DFT results

compound & case & method & remark & atomic spin population (Voronoi partitioning) [electrons] \\
\hline
β-silicon nitride & vacant N site adjacent to Ti substituting for Si (Va_N–Ti_Si), charge -3, spin 1, on the N site with 3 Si at a mean 1.74 Å, about Cs symmetry, nucleus: Si with 4 N at 1.71 to 1.75 Å, 5.14 Å from the atom with the most spin, mean of 2 alike & r2SCAN on HSE06 geometries & the ground state is unsure & 0.004 \\